Simulation summary

## interface between crystalline Zr3HfN4 and a-ZrO2, with 7 O/nm² at the interface
DFT-r2SCAN results
remark: a learned potential made the glass
vacuum work function of the separated metal slab: 5.045 eV

## largely disordered NiTa on amorphous Al2O3 with 2 O/nm² between them
r2SCAN with HSE06 band edges results
remark: a learned potential made the glass; doubtful
ΦBp: 4.323 eV

## zirconium nitride (100) on rhombohedral molybdenum disulfide (0001)
r2SCAN+rVV10 with HSE06 band edges results
remark: this method failed a lab check: a barrier's change between two metals on one substrate
ΦBn: 0.37 eV
ΦBp: 1.04 eV

## a-Al0.6Si0.4O1.03N0.44 gate dielectric on gallium nitride
dielectric-dependent PBE0 results
remark: a learned potential made the glass
calculated band-gap energy of the gate insulator: 6.299 eV

## Cu3Au(111)/zinc blende-type silicon carbide (110) interface
r2SCAN+rVV10 with HSE06 band edges results
ΦBn: 0.73 eV

## trivanadium silicide on top of silicon(110), with segregated P
r2SCAN with HSE06 band edges results
remark: this method failed its lab check
ΦBn: 0.38 eV
ΦBp: 0.74 eV

## crystalline Nb3Ru on amorphous HfO2 with 2 O/nm² between them
r2SCAN with HSE06 band edges results
remark: a learned potential made the glass; doubtful
ΦBp: 3.855 eV

## Pt6Si5(001) on titanium aluminide (101)
r2SCAN+rVV10 results
ideal work of separation (W_sep): 3.69 J m⁻²
shortest nearest-neighbour distance across the interface: 2.44 Å
ΔΦ (film relative to the substrate): 0.79 eV

## InxAl1−xAs (x = 0.3125)/InAs1−xPx (x = 0.5625) heterojunction, coherently strained to (001)-oriented In0.875Al0.125P
HSE06 + spin-orbit coupling results
conduction-band edge of the second layer above that of the first layer: -0.730 eV
valence-band edge of the first layer above that of the second layer: -0.184 eV
calculated bandgap of the first layer: 1.816 eV
calculated bandgap of the second layer: 0.902 eV

## WB2 on O-terminated diamond(111)
r2SCAN with HSE06 band edges results
remark: this method failed its lab check
ΦBn: 3.96 eV
ΦBp: 1.34 eV

## Hf3AlN(001) on molybdenum diselenide (0001)
r2SCAN+rVV10 with HSE06 band edges results
remark: this method failed a lab check: a barrier's change between two metals on one substrate
ΦBn: 0.81 eV
ΦBp: 0.59 eV

## Sr5Si3 on top of silicon(001), with segregated Ge
r2SCAN with HSE06 band edges results
remark: this method failed its lab check
ΦBn: 0.17 eV
ΦBp: 0.94 eV

## AlInAs2(001) [zincblende (100)]/copper aluminum ditelluride (001), coincidence cell 4
r2SCAN+rVV10 results
remark: not checked against measurements
valence-band edge of the film above that of the substrate: -0.77 eV
conduction-band edge of the film above that of the substrate: -1.20 eV

## interface between Ta3Sn and a-Al2O3
DFT-r2SCAN results
remark: a learned potential made the glass
vacuum work function of the separated metal slab: 4.370 eV
W_sep (unrelaxed): 0.866 J m⁻²

## I4/mmm In(101) on R-3 CaSnF6(01-12)
r2SCAN+rVV10 with HSE06 band edges results
remark: this method failed a lab check: a barrier's change between two metals on one substrate
ΦBn: 0.42 eV
ΦBp: 7.55 eV

## Al0.6875Ga0.3125As0.1875P0.8125/gallium phosphide heterojunction, coherently strained to (001)-oriented In0.0625Ga0.9375P
HSE06 + spin-orbit coupling results
conduction-band edge of the second layer above that of the first layer: 0.334 eV
valence-band edge of the first layer above that of the second layer: -0.267 eV
calculated bandgap of the first layer: 2.082 eV
calculated bandgap of the second layer: 2.149 eV

## P-4m2 AlGaAs2(100) [zincblende (110)] on F-43m SiGe(110)
r2SCAN+rVV10 results
ideal work of adhesion: 2.40 J m⁻²
smallest atom-to-atom distance between the two slabs: 2.38 Å
interfacial dipole step Δ_dip: -0.45 eV

## PdGa on F-terminated diamond(110)
r2SCAN with HSE06 band edges results
remark: this method failed its lab check
ΦBn: 1.00 eV
ΦBp: 4.30 eV

## a-Y0.6Al0.4O1.5 gate dielectric on SiGe
dielectric-dependent PBE0 results
remark: a learned potential made the glass; this method failed its lab check
calculated band-gap energy of the gate insulator: 6.204 eV

## niobium(110)/BaO-terminated barium stannate (001) interface
r2SCAN+rVV10 results
remark: this method failed its lab check
separation work: 0.99 J m⁻²
effective work of adhesion min(W_sep, 2γ_metal): 0.99 J m⁻²
Young's contact angle: 127 °

## P63/mmc NbSe2(0001) on Pm-3m Pd3Sn(100)
r2SCAN+rVV10 results
ideal work of separation (W_sep): 1.68 J m⁻²
shortest nearest-neighbour distance across the interface: 2.45 Å
ΔΦ (film relative to the substrate): 0.80 eV

## NbCr2 on O-terminated diamond(001)
DFT-r2SCAN results
interface energy per unit area: -4.08 J m⁻²

## interface between crystalline Ru3Be and a-Al2O3, with 4.5 O/nm² at the interface
r2SCAN with HSE06 band edges results
remark: a learned potential made the glass; doubtful
ΦBp: 3.227 eV

## Pnnm InS(010) on Pnma LaScO3(111)
r2SCAN+rVV10 results
ideal work of separation (W_sep): 1.18 J m⁻²
shortest nearest-neighbour distance across the interface: 2.07 Å
interface dipole (ID): 2.82 eV